Q: What does SevenNet-0 (machine-learned potential) give for KBa$_{2}$PtO$_{6}$ (P4/mmm, No. 123) (remark: without LO-TO splitting)?
A: The highest-frequency Γ mode without LO–TO splitting is 724 cm⁻¹.

Task: estimate the PET-OMAD-S (machine-learned potential) result for Sr$_{4}$Ag$_{6}$AlGa (Fmm2, No. 42) (remark: without LO-TO splitting).
Answer: highest-frequency Γ mode without LO–TO splitting 264 cm⁻¹

Q: What does MACE-MPA-0 (machine-learned potential) give for Al2PAs (Pmn21) (remark: without LO-TO splitting)?
A: The highest-frequency Γ mode without LO–TO splitting is 413 cm⁻¹.

Q: What does MACE-MPA-0 (machine-learned potential) give for Ag2HgSiO4 (I-4) (remark: without LO-TO splitting)?
A: The highest-frequency Γ mode without LO–TO splitting is 751 cm⁻¹.